{"compound": "Ga6AlAs7", "space_group": "Imm2, orthorhombic", "system": "neutral Ga on the As site (Ga(As)) (site 3 of 4), relative to the pure elements, supercell of 28 atoms", "method": "DFT (LDA)", "remark": "doubtful: it includes the strain energy of another functional's geometry", "formation energy E_f [eV]": 1.91}
{"compound": "Bi2Ge2O7", "space_group": "C2/m", "system": "(110) surface, 5.7 Å film", "method": "r²SCAN+D3(BJ)", "ionization potential (IP) [eV]": 6.74}